compound, case, method, remark, ¹⁷O QCC (C_Q) [MHz]
amorphous InGaZnO₄ cooled from the melt at 3 K/ps, "O atom (bonded to 2 In, 1 Ga and 1 Zn; 2.94 Å from the defect) at an O vacancy (charge +2; the missing O was bonded to 2 In and 2 Ga; nearest metals Ga at 2.0 Å, Ga at 2.3 Å, In at 2.5 Å, In at 2.5 Å and Ga at 3.0 Å)", HSE06 on r2SCAN geometries, such values missed their lab check; a learned potential made the glass, 4.47